Crystal	Space group	Functional	Remark	Conduction-band effective mass [m0]
Ca4H6BrCl	C2/m	PBEsol	doubtful	0.56
Mg2Hg2TeSe3	Pm	WC	-	0.10
Ca4Al3GaAs4O4	Cm	HISS	-	0.30
AgCu2PSe4	I-42m	r2SCAN	-	0.09